DFT results

GGA-PBEsol gives a LaNiSnSi(001) slab (Cmcm) (6.5 Å film) a density of states within about 0.2 eV of the Fermi level of 0.887 states/eV per atom. r2SCAN+SOC predicts that the (100) surface of Bi2CuO4 (I4/mmm) (9.8 Å film) has a density of states within about 0.2 eV of the Fermi level of 0.158 states/eV per atom. r2SCAN+rVV10 gives a MgNi2Cu3(0001) slab (R-3m) (6.3 Å film) (remark: doubtful) a density of states within about 0.2 eV of the Fermi level of 0.577 states/eV per atom. r2SCAN+rVV10 gives a MgRh2Ni(100) slab (I-4m2) (3.7 Å film) a density of states within about 0.2 eV of the Fermi level of 1.438 states/eV per atom. GGA-PBEsol gives a Ca2RhAl3(10-10) slab (P63/mmc) (14.4 Å film) a density of states within about 0.2 eV of the Fermi level of 0.581 states/eV per atom. HSE gives a Pd8SbP2(100) slab (C2/m) (7.1 Å film) a density of states within about 0.2 eV of the Fermi level of 0.360 states/eV per atom. HSE gives an Y3Si(010) slab (Pnma) (4.5 Å film) a density of states within about 0.2 eV of the Fermi level of 1.030 states/eV per atom. r2SCAN+rVV10 predicts that Nb2CoSi2 (C2/m) has a density of states within about 0.2 eV of the Fermi level of 0.488 states/eV per atom. EV93 gives a (110) film of Mn2Fe3Co2 (about 11 Å thick (on the ordered crystal's own axes), with Ni for the outermost Co) a density of states within about 0.2 eV of the Fermi level of 1.164 states/eV per atom, a spin polarisation near the Fermi level of 3.89 % and a largest spin moment on one atom of 2.651 μB. HSE predicts that a Ru2PtCuAl2(110) slab (P4/mmm) (4.3 Å film) (remark: doubtful) has a density of states within about 0.2 eV of the Fermi level of 0.418 states/eV per atom. HSE predicts that CoNi2Zn (I4/mmm) has a density of states within about 0.2 eV of the Fermi level of 0.369 states/eV per atom, a spin polarisation near the Fermi level of -35.63 % and a largest spin moment on one atom of 2.102 μB. HSE gives a Ta5W6Mo(001) slab (Immm) (20.3 Å film) a density of states within about 0.2 eV of the Fermi level of 0.544 states/eV per atom. r²SCAN predicts that Cu4Al (P-3m1) has a density of states within about 0.2 eV of the Fermi level of 0.308 states/eV per atom. vdW-DF-cx predicts that a sheet of KOsOBr4 (C2/m) (1 layer) (remark: doubtful) has a density of states within about 0.2 eV of the Fermi level of 1.143 states/eV per atom and a largest spin moment on one atom of 0.000 μB. MS0 predicts that a MgCuSb(10-10) slab (P63mc) (3.7 Å film) has a density of states within about 0.2 eV of the Fermi level of 0.236 states/eV per atom. HSE predicts that C49 TiSi2 (Cmcm) has a density of states within about 0.2 eV of the Fermi level of 0.201 states/eV per atom.